Formula & Symmetry & Case & Functional & Remark & Result \\
\hline
D022 Al3V & I4/mmm, No. 139 & - & LDA & - & mean Fermi speed 2.103 10⁵ m/s \\
alpha-Zr & P63/mmc & +2.4% uniaxial strain along [11-20] & LDA & doubtful & mean Fermi speed 2.895 10⁵ m/s \\
L12 GeNi3 & - & uniaxial [111] strain of +2.4% & PBE & - & mean Fermi speed 1.580 10⁵ m/s; elastic strain energy 5.064 meV atom⁻¹; axial stress under uniaxial loading (tensile positive) 5.925 GPa \\
CsCl-type MgPd & Pm-3m, No. 221 & -1% isotropic strain within the (001) plane & LDA & doubtful & mean Fermi speed 6.283 10⁵ m/s \\
TiCd & P4/nmm & - & PBE & doubtful & mean Fermi speed 3.545 10⁵ m/s \\
AlMoRu2 & Fm-3m, No. 225 & - & r²SCAN & - & mean Fermi speed 2.357 10⁵ m/s \\
NaPd & Fd-3m, No. 227 & - & PBEsol & - & mean Fermi speed 4.465 10⁵ m/s; direction-averaged Drude plasma frequency 4.316 eV; bulk resistivity × MFP, directional mean 14.84 10⁻¹⁶ Ω m² \\
B2 AlIr & - & P = 5 GPa & MS2 & - & mean Fermi speed 4.948 10⁵ m/s \\
SeTi & P-6m2, No. 187 & - & PW91 & - & mean Fermi speed 2.187 10⁵ m/s \\
Cu2MoTi & P-6m2, No. 187 & with the lattice vectors of TiTaCu2 & PBEsol & doubtful & mean Fermi speed 2.592 10⁵ m/s \\
NiPtCu2 & I4/mmm & - & PBEsol & - & mean Fermi speed 3.157 10⁵ m/s; GH 61.64 GPa; Young's modulus (Voigt–Reuss–Hill average) 168.6 GPa; C11 257.4 GPa; C12 197.9 GPa; C13 187.0 GPa \\
AlAsNSb & R3m, No. 160 & with the lattice vectors of InAlNSb & PBEsol & doubtful & mean Fermi speed 6.329 10⁵ m/s \\